DFT results

KCuTe2 (P42/ncm)
functional: r2SCAN+rVV10
volume: 31.7 Å^3/atom